First-principles data

* In4AlSb3As2 (space group Imm2): r2SCAN (remark: without LO-TO splitting) highest phonon wavenumber at q = 0 (without LO–TO splitting) 308 1/cm